## Y8TeSeS6 in Immm
BEEF-vdW results
density of states within about 0.4 eV of the Fermi energy: 0.385 states/eV per atom
excess enthalpy over a mechanical mixture of Cmmm Y4SeS3 and Cmmm Y4TeS3: 1.895 meV/atom

## BaNi2Ga2 in I4/mmm
HISS results
density of states within about 0.4 eV of the Fermi energy: 0.489 states/eV per atom